Task: estimate the r²SCAN result for Tl3AsSe3 [R3m] (+2% (10-10) biaxial strain).
Answer: lowest ω_opt(Γ) (< 0 if imaginary) 20.90 cm^-1

Task: estimate the GGA-PBEsol result for InAlPSb [R3m] (-1% biaxial strain in the (0001) plane).
Answer: lowest ω_opt(Γ) (< 0 if imaginary) 48.58 cm^-1

Q: What does MACE-MPA-0 (machine-learned potential) give for MgZr4O8 [R-3m]?
A: The lowest ω_opt(Γ) (< 0 if imaginary) is -64.57 cm^-1.

Q: What does SevenNet-l3i5 (machine-learned potential) give for ScInSi2O7 [C2]?
A: The lowest ω_opt(Γ) (< 0 if imaginary) is 120.6 cm^-1.

Task: estimate the GGA-PBEsol result for Nb2PbBaO6 [P4/mmm].
Answer: lowest ω_opt(Γ) (< 0 if imaginary) -35.79 cm^-1

Q: What does PET-MAD-S 1.6 (machine-learned potential) give for ZrSi5N8 [Pm]?
A: The lowest ω_opt(Γ) (< 0 if imaginary) is 74.18 cm^-1.

Q: What does MACE-MPA-0 (machine-learned potential) give for AgNaBrI [R3m]?
A: The lowest ω_opt(Γ) (< 0 if imaginary) is 25.86 cm^-1.

Task: estimate the PET-OMAD-S (machine-learned potential) result for NiAs-type PtSb [P63/mmc] (+1% biaxial strain in the (11-20) plane).
Answer: lowest ω_opt(Γ) (< 0 if imaginary) 49.43 cm^-1

Q: What does MACE-MPA-0 (machine-learned potential) give for CoNa5SO2 [P4/mmm]?
A: The lowest ω_opt(Γ) (< 0 if imaginary) is 75.84 cm^-1.

Task: estimate the EAM (force field) result for TiMoPt4 [F-43m].
Answer: lowest ω_opt(Γ) (< 0 if imaginary) 31.88 cm^-1

Task: estimate the r²SCAN result for AlIn2As2Sb [P3m1] (ε_biax = -2.4% in the (0001) plane, all other strains zero).
Answer: lowest ω_opt(Γ) (< 0 if imaginary) 31.74 cm^-1

Task: estimate the GGA-PBEsol result for TiSiN2O [Cc].
Answer: lowest ω_opt(Γ) (< 0 if imaginary) 141.5 cm^-1

Task: estimate the SevenNet-l3i5 (machine-learned potential) result for Sc2CdO4 [I-4].
Answer: lowest ω_opt(Γ) (< 0 if imaginary) 120.0 cm^-1

Task: estimate the PBE+D3(BJ) result for LiH2N [Fddd].
Answer: lowest ω_opt(Γ) (< 0 if imaginary) -85.83 cm^-1, average electronic part of the relative permittivity 2.813 and direction-averaged n(0) 1.677

Task: estimate the GGA-PBE result for Co3IrSi4 [R3] (uniaxial ε_[0001] = +2%, ε_⊥ = 0).
Answer: lowest ω_opt(Γ) (< 0 if imaginary) 120.0 cm^-1

Q: What does PBE+D4 give for ordered AlSe0.5S0.5 [P-6m2]?
A: The lowest ω_opt(Γ) (< 0 if imaginary) is 26.22 cm^-1 and the average electronic part of the relative permittivity is 6.431.